DFT results

When a (100) thin film of Ga2Nb2Ti (≈14-Å-thick layer with the outermost Ga substituted by In, indices in the ordered crystal's lattice basis) is calculated with SCAN+rVV10 (remark: doubtful), the workfunction is 4.23 eV. When the (100) face of ordered Mn2Ga0.5Al0.5 (Cmmm, no. 65) (7.8 Å slab) is calculated with HISS (remark: doubtful), the workfunction is 4.47 eV. We ran r²SCAN on the (10-10) face of Au2Nb (P6/mmm, no. 191) (12.0 Å slab) and found that its workfunction is 5.32 eV. We ran r2SCAN+SOC on the (101) face of Al5Y4La (P4/mmm, no. 123) (10.6 Å slab) and found that its workfunction is 3.40 eV. When the (001) surface of Ni8Al (I4/mmm) (7.0 Å film) is calculated with r²SCAN, the workfunction is 4.85 eV. We ran HISS+SOC on the (001) surface of HfZrBi (Pnma) (14.2 Å film) and found that its workfunction is 3.44 eV. We ran GGA-PBEsol on a (110) thin film of RhMg2 (approximately 11 Å thick) and found that its workfunction is 4.09 eV. We ran HSEsol on a (101) thin film of Al2CuSc3 (approximately 12 Å thick, {310} in cubic notation) and found that its workfunction is 3.59 eV. We ran DFT-LDA on the (110) face of ZnPd2Ta (P4/mmm, no. 123) (8.0 Å slab) and found that its workfunction is 4.82 eV. When the (001) face of Al2MnGe (Cmcm, no. 63) (7.9 Å slab) is calculated with HSE (remark: doubtful), the workfunction is 4.20 eV. We ran GGA-PBEsol on the (010) face of Al3PtRhRu (Amm2, no. 38) (6.2 Å slab) and found that its workfunction is 4.90 eV. When the (11-20) face of Ba2Zn2SiSn (P-6m2, no. 187) (6.7 Å slab) is calculated with GGA-PBEsol, the workfunction is 3.37 eV. When the (111) face of L12 InAg3 (9.6 Å slab) is calculated with BEEF-vdW, the workfunction is 4.48 eV. When a (101) film of Pt3Ga (about 9 Å thick, with Ni for the outermost Pt) is calculated with HSE (remark: doubtful), the workfunction is 4.67 eV. We ran r²SCAN on a (100) thin film of PdRhBaSb2 (≈9-Å-thick layer with the outermost Rh substituted by Ir, indices in the ordered crystal's lattice basis) and found that its workfunction is 3.86 eV. When the (101) face of Al5Ni4Ti (P4/mmm, no. 123) (11.2 Å slab) is calculated with DFT-LDA, the workfunction is 4.59 eV. We ran r²SCAN on the (11-20) face of ZnRh2Ba2 (R-3m, no. 166) (4.4 Å slab) (remark: doubtful) and found that its workfunction is 2.54 eV. We ran r2SCAN+D3(BJ)-ATM on the (110) face of ZnRu5Nb4 (P4/mmm, no. 123) (8.9 Å slab) and found that its workfunction is 4.50 eV. When the (110) face of ZrHf2O (Pnna, no. 52) (9.4 Å slab) is calculated with GGA-PBEsol, the workfunction is 3.40 eV. We ran r²SCAN on the (100) surface of Ti5ZnGa2 (I4/mmm) (9.9 Å film) and found that its workfunction is 3.99 eV. We ran optPBE-vdW on the (100) face of In2ZnPd2 (P4/mbm, no. 127) (3.4 Å slab) and found that its workfunction is 4.42 eV. We ran AM05 on a P-on-Te substitution (site 4 of 4) in a sheet of TiZrSe2Te2 (1 of 12 replaced) and found that its workfunction is 5.22 eV. We ran HSE on a neutral vacancy on the Ta sublattice in a sheet of Ta2PtSe6 (calculated in a cell of 27 atoms) (remark: doubtful) and found that its workfunction is 5.29 eV. We ran r2SCAN+SOC on the (100) face of Au3Pd2Ca2 (C2/m, no. 12) (13.4 Å slab) and found that its workfunction is 3.35 eV. When a (10-10) thin film of RhHfAs (~11 Å thick, indexed on the ordered crystal's axes) is calculated with HSE, the workfunction is 3.63 eV. We ran r2SCAN+D3(BJ)-ATM on the (001) face of Sc2As (P4/nmm, no. 129) (22.3 Å slab) and found that its workfunction is 2.49 eV. We ran r²SCAN on the (110) face of MoWTaSi6 (I4mm, no. 107) (9.1 Å slab) and found that its workfunction is 4.22 eV. When the (10-11) face of Cu3Ag2 (R-3m, no. 166) (9.4 Å slab) is calculated with r²SCAN, the workfunction is 4.27 eV. When the (010) face of ZnCuPd3 (Cmcm, no. 63) (8.3 Å slab) is calculated with r²SCAN (remark: doubtful), the workfunction is 4.83 eV. We ran HSE on the (11-20) surface of V4InC2As (P-6m2) (6.0 Å film) and found that its workfunction is 4.07 eV. We ran rVV10 on an ultrathin sheet of Ga2In2Se5Te (Cm, no. 8) (2 monolayers) (remark: doubtful) and found that its workfunction is 5.83 eV. We ran rev-vdW-DF2 on a (110) film of Ba3Pd2Ge4 (about 8 Å thick (on the ordered crystal's own axes), with Zn for the outermost Pd) and found that its workfunction is 3.18 eV.